First-principles data

With MACE-MPA-0 (machine-learned potential), we obtain for Cu3ZnAl2 in Imma a volume of 13 Å³ per atom. Calculations on trigonal NiGe<sub>4</sub> in P3<sub>1</sub>21 with SevenNet-l3i5 (machine-learned potential) yield a bulk modulus of 85 GPa.